crystal  space group  system  theory  result
Li2AgNiF6  P1  -  r2SCAN+U shifted to the HSE06 gap  refractive index in the long-wavelength limit 1.68; ε∞ 2.81; index of refraction n for 589 nm light 1.81; birefringence Δn at long wavelengths 0.227; birefringence at 589 nm 0.349; direct absorption onset at α = 1 μm⁻¹ 2.48 eV
C20H12MnN2O4  C2/c  -  r2SCAN+rVV10  average spin moment ms per Mn site including the moments it induces 5 μ_B
KLuGe2O6  C2/c  -  r2SCAN+SOC  band gap Eg including spin-orbit coupling (r2SCAN) 3.94 eV
Li2CuSn2  I4_1/amd  -  DFT-r2SCAN  plasma energy ħω_p 5.06 eV; root-mean-square Fermi velocity 8.48 ×10⁵ m/s; figure of merit ρ0λ 17.1 ×10⁻¹⁶ Ω m²; smallest principal plasma frequency 4.65 eV; largest principal plasma frequency 5.25 eV; ρλ along the most favorable axis 15.9 ×10⁻¹⁶ Ω m²
Ti5CrIr4  P4/mmm  Ir-193 Mossbauer data  DFT-r2SCAN  site-averaged isomer shift δIS (rel. to Ir metal) 1.39 mm/s
Zn2CoF6  R3  -  r2SCAN+U  shear modulus μ 28.2 GPa; elastic modulus (E) 74.3 GPa; transverse contraction ratio 0.32; crystal density 4.53 g/cm³; bulk modulus 67.9 GPa; AU 0.13
La6Ni3Ag  P21/m  -  DFT-r2SCAN  magnetic moment 0.05 μ_B/atom
ScRhGe  Ima2  -  DFT-r2SCAN  ρλ along the worst axis 128 ×10⁻¹⁶ Ω m²